Simulation summary

| Formula | Space group | Functional | Remark | Result |
|---|---|---|---|---|
| wurtzite MgS | P6<sub>3</sub>mc | DFT-r2SCAN | - | hydrostatic piezoelectric charge coefficient 1.3 pC/N; algebraically smallest principal piezoelectric strain constant under a polar-axis field -5.7 pC/N; largest shear component of the piezoelectric tensor d<sub>ij</sub> 16.1 pC/N; maximum thickness-shear electromechanical coupling coefficient k² 9.5 % |
| orthorhombic BaNdGaO<sub>4</sub> (barium neodymium gallium oxide) | P2<sub>1</sub>2<sub>1</sub>2<sub>1</sub> | DFT-r2SCAN | - | hydrostatic piezoelectric charge coefficient 0.0 pC/N; largest shear component of the piezoelectric tensor d<sub>ij</sub> 3.1 pC/N; maximum thickness-shear electromechanical coupling coefficient k² 0.0 % |
| Zn2PI | I-42d | r2SCAN+rVV10 | - | hydrostatic piezoelectric charge coefficient 0.0 pC/N; largest shear component of the piezoelectric tensor d<sub>ij</sub> 11.5 pC/N; maximum thickness-shear electromechanical coupling coefficient k² 3.0 % |
| monoclinic ordered Sr<sub>0.5</sub>Ca<sub>0.5</sub>I<sub>0.5</sub>Cl<sub>1.5</sub> | P2<sub>1</sub> | r2SCAN+rVV10 | - | hydrostatic piezoelectric charge coefficient 35.1 pC/N; largest shear component of the piezoelectric tensor d<sub>ij</sub> 34.9 pC/N |
| CsAlF4 | P-62m | DFT-r2SCAN | - | hydrostatic piezoelectric charge coefficient 0.0 pC/N; largest shear component of the piezoelectric tensor d<sub>ij</sub> 3.0 pC/N; maximum thickness-shear electromechanical coupling coefficient k² 0.3 % |
| CaAl2S4 | I-4 | DFT-r2SCAN | - | hydrostatic piezoelectric charge coefficient 0.0 pC/N; largest shear component of the piezoelectric tensor d<sub>ij</sub> 129.3 pC/N; maximum thickness-shear electromechanical coupling coefficient k² 32.7 % |
| monoclinic RbTaB<sub>2</sub>O<sub>6</sub> | Cm | DFT-r2SCAN | - | hydrostatic piezoelectric charge coefficient 6.4 pC/N; largest shear component of the piezoelectric tensor d<sub>ij</sub> 60.5 pC/N; maximum thickness-shear electromechanical coupling coefficient k² 26.2 % |
| hexagonal Tl<sub>3</sub>PO<sub>4</sub> | P6<sub>3</sub> | DFT-r2SCAN | - | hydrostatic piezoelectric charge coefficient 12.5 pC/N; largest shear component of the piezoelectric tensor d<sub>ij</sub> 5.2 pC/N; maximum thickness-shear electromechanical coupling coefficient k² 0.4 % |
| tetragonal SrAcAlO<sub>4</sub> (strontium actinium aluminum oxide) | I4mm | DFT-r2SCAN | - | hydrostatic piezoelectric charge coefficient 6.1 pC/N; algebraically smallest principal piezoelectric strain constant under a polar-axis field -9.3 pC/N; largest shear component of the piezoelectric tensor d<sub>ij</sub> 26.2 pC/N; maximum thickness-shear electromechanical coupling coefficient k² 14.5 % |
| rhombohedral BaTiO<sub>3</sub> | R3m | DFT-r2SCAN | - | hydrostatic piezoelectric charge coefficient 23.6 pC/N; algebraically smallest principal piezoelectric strain constant under a polar-axis field 5.4 pC/N; largest shear component of the piezoelectric tensor d<sub>ij</sub> 330.3 pC/N; maximum thickness-shear electromechanical coupling coefficient k² 78.5 % |
| hexagonal Ba<sub>4</sub>OCl<sub>6</sub> | P6<sub>3</sub>mc | r2SCAN+rVV10 | - | hydrostatic piezoelectric charge coefficient 4.6 pC/N; algebraically smallest principal piezoelectric strain constant under a polar-axis field -4.7 pC/N; largest shear component of the piezoelectric tensor d<sub>ij</sub> 15.2 pC/N; maximum thickness-shear electromechanical coupling coefficient k² 3.8 % |
| hexagonal Dy<sub>3</sub>CuGeSe<sub>7</sub> | P6<sub>3</sub> | DFT-r2SCAN | - | hydrostatic piezoelectric charge coefficient 19.3 pC/N; algebraically smallest principal piezoelectric strain constant under a polar-axis field -20.9 pC/N; largest shear component of the piezoelectric tensor d<sub>ij</sub> 64.9 pC/N; maximum thickness-shear electromechanical coupling coefficient k² 24.4 % |
| trigonal CaMgN<sub>2</sub>H<sub>2</sub> | P3m1 | DFT-r2SCAN | - | hydrostatic piezoelectric charge coefficient 2.6 pC/N; algebraically smallest principal piezoelectric strain constant under a polar-axis field -0.7 pC/N; largest shear component of the piezoelectric tensor d<sub>ij</sub> 155.0 pC/N; maximum thickness-shear electromechanical coupling coefficient k² 58.8 % |
| trigonal La<sub>3</sub>Ga<sub>5</sub>ZrO<sub>14</sub> (lanthanum gallium zirconium oxide) | P321 | DFT-r2SCAN | - | hydrostatic piezoelectric charge coefficient 0.0 pC/N; largest shear component of the piezoelectric tensor d<sub>ij</sub> 5.2 pC/N; maximum thickness-shear electromechanical coupling coefficient k² 0.7 % |
| Ba3Ti3O6(BO3)2 | P31m | DFT-r2SCAN | - | hydrostatic piezoelectric charge coefficient 25.3 pC/N; algebraically smallest principal piezoelectric strain constant under a polar-axis field -11.0 pC/N; largest shear component of the piezoelectric tensor d<sub>ij</sub> 48.0 pC/N; maximum thickness-shear electromechanical coupling coefficient k² 28.4 % |
| Na3TbCl6 | R3 | DFT-r2SCAN | - | hydrostatic piezoelectric charge coefficient 1.1 pC/N; algebraically smallest principal piezoelectric strain constant under a polar-axis field -1.3 pC/N; largest shear component of the piezoelectric tensor d<sub>ij</sub> 4.1 pC/N; maximum thickness-shear electromechanical coupling coefficient k² 0.3 % |
| orthorhombic B<sub>2</sub>O<sub>3</sub> | Fdd2 | DFT-r2SCAN | - | hydrostatic piezoelectric charge coefficient 3.9 pC/N; algebraically smallest principal piezoelectric strain constant under a polar-axis field -2.2 pC/N; largest shear component of the piezoelectric tensor d<sub>ij</sub> 5.6 pC/N |
| CaTiO3 | R3c | DFT-r2SCAN | - | hydrostatic piezoelectric charge coefficient 28.2 pC/N; algebraically smallest principal piezoelectric strain constant under a polar-axis field -1.3 pC/N; largest shear component of the piezoelectric tensor d<sub>ij</sub> 74.9 pC/N; maximum thickness-shear electromechanical coupling coefficient k² 36.2 % |
| orthorhombic RbVB<sub>2</sub>O<sub>6</sub> | Pmn2<sub>1</sub> | DFT-r2SCAN | - | hydrostatic piezoelectric charge coefficient 5.2 pC/N; algebraically smallest principal piezoelectric strain constant under a polar-axis field -1.8 pC/N; largest shear component of the piezoelectric tensor d<sub>ij</sub> 5.4 pC/N; maximum thickness-shear electromechanical coupling coefficient k² 0.9 % |
| monoclinic ordered Zr<sub>0.5</sub>Ti<sub>0.5</sub>O<sub>2</sub> | Pc | DFT-r2SCAN | - | hydrostatic piezoelectric charge coefficient 4.3 pC/N; largest shear component of the piezoelectric tensor d<sub>ij</sub> 27.5 pC/N; maximum thickness-shear electromechanical coupling coefficient k² 15.6 % |
| trigonal CuScS<sub>2</sub> (copper scandium sulfide) | P3m1 | DFT-r2SCAN | - | hydrostatic piezoelectric charge coefficient 1.4 pC/N; algebraically smallest principal piezoelectric strain constant under a polar-axis field 0.1 pC/N; largest shear component of the piezoelectric tensor d<sub>ij</sub> 9.1 pC/N; maximum thickness-shear electromechanical coupling coefficient k² 1.9 % |
| hexagonal K<sub>2</sub>SiH<sub>6</sub> | P6<sub>3</sub>mc | DFT-r2SCAN | - | hydrostatic piezoelectric charge coefficient 5.3 pC/N; algebraically smallest principal piezoelectric strain constant under a polar-axis field -0.9 pC/N; largest shear component of the piezoelectric tensor d<sub>ij</sub> 9.6 pC/N; maximum thickness-shear electromechanical coupling coefficient k² 1.9 % |
| orthorhombic Na<sub>2</sub>BeCl<sub>4</sub> (sodium beryllium chloride) | Pmn2<sub>1</sub> | DFT-r2SCAN | relaxed again to an a axis 11% shorter than its try's | hydrostatic piezoelectric charge coefficient 3.1 pC/N; algebraically smallest principal piezoelectric strain constant under a polar-axis field -7.5 pC/N; largest shear component of the piezoelectric tensor d<sub>ij</sub> 14.5 pC/N; maximum thickness-shear electromechanical coupling coefficient k² 3.6 % |
| trigonal SrCdAsH | P3m1 | DFT-r2SCAN | - | hydrostatic piezoelectric charge coefficient 24.5 pC/N; algebraically smallest principal piezoelectric strain constant under a polar-axis field -5.2 pC/N; highest shear piezoelectric constant d of any crystal cut 34.4 pC/N; maximum thickness-shear electromechanical coupling coefficient k² 15.8 % |